First-principles data

* Y10HfN12 in I4mm: r2SCAN meta-GGA Wulff-averaged surface energy 0.61 J m-2, area fraction of the dominant facet family in the Wulff shape 62 %, flatness of the equilibrium crystal shape 3.27, equilibrium crystal shape (ECS) sphericity Ψ 0.68, formation energy of a 5 nm nanoparticle -1.751 eV/atom
* GeVO4 in No. 65: r2SCAN meta-GGA Wulff-averaged surface energy 1.04 J m-2, area fraction of the dominant facet family in the Wulff shape 32 %, flatness of the equilibrium crystal shape 1.15, elongation of the equilibrium morphology 1.4, equilibrium crystal shape (ECS) sphericity Ψ 0.87, formation energy of a 5 nm nanoparticle -2.128 eV/atom
* BaB2S in No. 129: r²SCAN+rVV10 Wulff-averaged surface energy 0.62 J m-2, area fraction of the dominant facet family in the Wulff shape 65 %, flatness of the equilibrium crystal shape 3.61, elongation of the equilibrium morphology 1, equilibrium crystal shape (ECS) sphericity Ψ 0.69, formation energy of a 5 nm nanoparticle -1.114 eV/atom
* Li4RhH5 in No. 87, face: (0 0 1): r²SCAN+rVV10 Wulff-averaged surface energy 0.63 J m-2, area fraction of the dominant facet family in the Wulff shape 56 %, flatness of the equilibrium crystal shape 1.23, elongation of the equilibrium morphology 1, equilibrium crystal shape (ECS) sphericity Ψ 0.92, formation energy of a 5 nm nanoparticle -0.413 eV/atom
* Sb3AsTe2 in P-3m1: r²SCAN+D4 Wulff-averaged surface energy 0.30 J m-2, area fraction of the dominant facet family in the Wulff shape 46 %, flatness of the equilibrium crystal shape 2.22, elongation of the equilibrium morphology 1, equilibrium crystal shape (ECS) sphericity Ψ 0.83, formation energy of a 5 nm nanoparticle 0.037 eV/atom
* silicon(IV) oxide (SiO2) in No. 230: r2SCAN meta-GGA (remark: with most of the surface rearranged) Wulff-averaged surface energy 0.72 J m-2, area fraction of the dominant facet family in the Wulff shape 100 %, flatness of the equilibrium crystal shape 1, elongation of the equilibrium morphology 1, equilibrium crystal shape (ECS) sphericity Ψ 0.81, formation energy of a 5 nm nanoparticle -2.885 eV/atom; vs experiment: SiO2 (amorphous): mean surface energy 0.259 J/m² (296 K, surface in air, HF solution calorimetry)
* Ba4La2Fe3GaO12F2 in No. 51: r²SCAN+U Wulff-averaged surface energy 0.60 J m-2, area fraction of the dominant facet family in the Wulff shape 58 %, flatness of the equilibrium crystal shape 3.02, elongation of the equilibrium morphology 1.02, formation energy of a 5 nm nanoparticle -2.808 eV/atom
* RbZnGaSb2O8 in No. 84, face: (1 2 2): r2SCAN meta-GGA Wulff-averaged surface energy 0.64 J m-2, area fraction of the dominant facet family in the Wulff shape 75 %, flatness of the equilibrium crystal shape 1, elongation of the equilibrium morphology 2.24, equilibrium crystal shape (ECS) sphericity Ψ 0.81, formation energy of a 5 nm nanoparticle -1.681 eV/atom
* RbSnGeSiP3 in No. 12: r²SCAN+rVV10 Wulff-averaged surface energy 0.34 J m-2, area fraction of the dominant facet family in the Wulff shape 38 %, flatness of the equilibrium crystal shape 1.18, elongation of the equilibrium morphology 2.18, equilibrium crystal shape (ECS) sphericity Ψ 0.81, formation energy of a 5 nm nanoparticle -0.209 eV/atom
* CsSc9In8Hf3Se24 in No. 166: r²SCAN+rVV10 Wulff-averaged surface energy 0.32 J m-2, area fraction of the dominant facet family in the Wulff shape 58 %, flatness of the equilibrium crystal shape 3.2, elongation of the equilibrium morphology 1, equilibrium crystal shape (ECS) sphericity Ψ 0.74, formation energy of a 5 nm nanoparticle -1.348 eV/atom
* K2H6C3(HCO3)2 in No. 15: r²SCAN+rVV10 (remark: with most of the surface rearranged) Wulff-averaged surface energy 0.36 J m-2, area fraction of the dominant facet family in the Wulff shape 45 %, flatness of the equilibrium crystal shape 1.13
* Co15Ni2Pb in No. 63: r2SCAN meta-GGA Wulff-averaged surface energy 0.43 J m-2, area fraction of the dominant facet family in the Wulff shape 87 %, elongation of the equilibrium morphology 1
* LiMgBN2 in I-4m2: r2SCAN meta-GGA Wulff-averaged surface energy 0.97 J m-2, area fraction of the dominant facet family in the Wulff shape 48 %, flatness of the equilibrium crystal shape 1, elongation of the equilibrium morphology 1.87, equilibrium crystal shape (ECS) sphericity Ψ 0.87, formation energy of a 5 nm nanoparticle -0.984 eV/atom
* Sr2CuSiI in No. 194: r²SCAN+rVV10 Wulff-averaged surface energy 0.69 J m-2, area fraction of the dominant facet family in the Wulff shape 29 %, flatness of the equilibrium crystal shape 1.45, elongation of the equilibrium morphology 1, equilibrium crystal shape (ECS) sphericity Ψ 0.93, formation energy of a 5 nm nanoparticle -0.808 eV/atom
* ErGa6 in P4/nbm: r2SCAN meta-GGA Wulff-averaged surface energy 0.85 J m-2, flatness of the equilibrium crystal shape 1, elongation of the equilibrium morphology 1.23, equilibrium crystal shape (ECS) sphericity Ψ 0.95, formation energy of a 5 nm nanoparticle -0.200 eV/atom
* Hf4TeO10 in No. 2: r2SCAN meta-GGA Wulff-averaged surface energy 0.85 J m-2, area fraction of the dominant facet family in the Wulff shape 43 %, flatness of the equilibrium crystal shape 1.92, elongation of the equilibrium morphology 1.3, equilibrium crystal shape (ECS) sphericity Ψ 0.81, formation energy of a 5 nm nanoparticle -3.107 eV/atom
* SrTiN2 in No. 129: r2SCAN meta-GGA Wulff-averaged surface energy 1.14 J m-2, area fraction of the dominant facet family in the Wulff shape 42 %, flatness of the equilibrium crystal shape 1.68, elongation of the equilibrium morphology 1, equilibrium crystal shape (ECS) sphericity Ψ 0.88, formation energy of a 5 nm nanoparticle -1.469 eV/atom
* Hf4Ti2TlPbB10 in No. 156: r2SCAN meta-GGA Wulff-averaged surface energy 0.78 J m-2, area fraction of the dominant facet family in the Wulff shape 79 %, flatness of the equilibrium crystal shape 8.16, elongation of the equilibrium morphology 1
* Cs2S8O25 in P-1: r²SCAN+rVV10 Wulff-averaged surface energy 0.14 J m-2, area fraction of the dominant facet family in the Wulff shape 27 %, flatness of the equilibrium crystal shape 1.14, elongation of the equilibrium morphology 1.35, equilibrium crystal shape (ECS) sphericity Ψ 0.85, formation energy of a 5 nm nanoparticle -1.369 eV/atom
* Rb2Mg2(SO4)3 in No. 198: r2SCAN meta-GGA (remark: with most of the surface rearranged) Wulff-averaged surface energy 0.62 J m-2, flatness of the equilibrium crystal shape 1, elongation of the equilibrium morphology 1, formation energy of a 5 nm nanoparticle -2.060 eV/atom
* Ba4Ti2O7(O2) in No. 51: r²SCAN+rVV10 Wulff-averaged surface energy 0.78 J m-2, area fraction of the dominant facet family in the Wulff shape 51 %, flatness of the equilibrium crystal shape 1.93, elongation of the equilibrium morphology 1.2, equilibrium crystal shape (ECS) sphericity Ψ 0.81, formation energy of a 5 nm nanoparticle -3.024 eV/atom
* Ba3Zr2S7 in No. 11: r²SCAN+rVV10 Wulff-averaged surface energy 0.57 J m-2, area fraction of the dominant facet family in the Wulff shape 25 %, flatness of the equilibrium crystal shape 1.19, elongation of the equilibrium morphology 1.24, equilibrium crystal shape (ECS) sphericity Ψ 0.89, formation energy of a 5 nm nanoparticle -2.077 eV/atom
* NaLiSiB3 in R-3m: r2SCAN meta-GGA Wulff-averaged surface energy 0.60 J m-2, area fraction of the dominant facet family in the Wulff shape 72 %, flatness of the equilibrium crystal shape 4.66, elongation of the equilibrium morphology 1, equilibrium crystal shape (ECS) sphericity Ψ 0.63, formation energy of a 5 nm nanoparticle -0.079 eV/atom
* bismuth silicon oxide (Bi12SiO20) in No. 197: r2SCAN meta-GGA Wulff-averaged surface energy 0.57 J m-2, area fraction of the dominant facet family in the Wulff shape 35 %, flatness of the equilibrium crystal shape 1, elongation of the equilibrium morphology 1, equilibrium crystal shape (ECS) sphericity Ψ 0.98, formation energy of a 5 nm nanoparticle -1.399 eV/atom